Computed values

KLaBiSb3O11 in P23 by r2SCAN+U => elastic shear modulus 59 GPa, modulus of elasticity 153 GPa
MoOsC in P6_3mc by r²SCAN => elastic shear modulus 224 GPa, modulus of elasticity 558 GPa